Simulation summary

We ran HSE on cation–anion co-doped tetragonal Hf$_{0.5}$Zr$_{0.5}$O$_{2}$ (P42/nmc) with La on 6.25% of cation sites and F on 3.12% of anion sites (cell and ions relaxed to zero stress, single Hf$_{15}$Zr$_{15}$La$_{2}$O$_{62}$F$_{2}$ SQS cell) (remark: not checked against measurements; the tetragonal cell is distorted, and is tetragonal only on average) and found that its mean electronic dielectric constant is 4.49.

When the gas-phase dissociation La(iPrCp)3⁺ (rearranged) → La(iPrCp)2⁺ (rearranged) + iPrCp is calculated with ωB97M-V//ωB97X-D3(BJ) (remark: not checked against measurements), the reaction energy for dissociation at 0 K is 1.51 eV.

We ran TASK on r2SCAN geometries on Ge (Fd-3m) with N on 1.85% of the Ge sites (8.1×10²⁰ cm⁻³) (periodic array of neutral dopants, at the undoped r2SCAN lattice, no spin-orbit coupling, conduction band edge taken at L) (remark: not checked against measurements) and found that its Γ-valley energy relative to the conduction band minimum in the undoped host is -0.077 eV and its undoped-host conduction valley offset from the CBM at 0.81 along Γ→X is 0.439 eV.

When an adatom of K on free-standing monolayer 1T-ZrS2 is calculated with HSE (remark: a carrier spreads over the cell; such sites, shapes and spins missed their lab check), the net spin polarization N_↑ − N_↓ in the 0 charge state is 1 Bohr magnetons, the nearest-neighbour K–S distance in charge state 0 is 3.12 angstrom, the height of the K atom above the outermost atomic plane (q = 0) is 2.31 angstrom and the Bader charge of the K atom in charge state 0 is 0.90 e.

We ran scalar-relativistic PBE0 on the Be + Cs system (two neutral atoms in free space) (lowest state identified, atoms colliding head-on, vs. initial relative kinetic energy) (remark: not checked against measurements) and found that its r$_{min}$ at 1000 eV is 0.3837 angstrom and its r$_{min}$ at 3000 eV is 0.2378 angstrom.

We ran harmonic transition-state theory on optB88-vdW//rev-vdW-DF2 on MoF$_{5}$* → MoF$_{4}$* + F* on Mo(111) (remark: the same calculation in rev-vdW-DF2 missed its lab check on barriers; it probably has a faster way to split; no saddle, as the path falls straight to the products; a reactant or product has no intact minimum; further bonds break past the saddle) and found that its log10 of the reactive sticking coefficient at 300 °C is 0.0.

We ran r2SCAN+rVV10 on the reaction Zr(NMe2)4 → C8H23N4Zr* + H* (by C-H scission, on the surface's metal atoms; Zr(NMe2)4 = tetrakis(dimethylamido)zirconium) at a full inhibitor layer of bis(dimethylamino)dimethylsilane (bound by SiMe2(NMe2)2 → SiC4H12N* + C2H6N*; 1.1 per nm²), less one molecule per cell, on clean TiN(100) surface (1.78 nm² supercell) (remark: its electronic state is in doubt) and found that its Bader partial charge on the reacting Ti atom in the transition-state structure is 1.80 e, its Bader partial charge on the reacting C atom in the transition-state structure is 0.17 e and its Bader partial charge on the reacting H atom in the transition-state structure is -0.34 e.

We ran optB88-vdW//rev-vdW-DF2 on the C6* ring-to-chain transformation on the Si-terminated (110) surface of Mo$_{3}$Si (chain-C6: a chain of bare carbon atoms, ring-C6: a ring of bare carbon atoms) (remark: the same calculation in rev-vdW-DF2 missed its lab check) and found that its transition-state energy relative to the adsorbed reactant is 0.69 eV.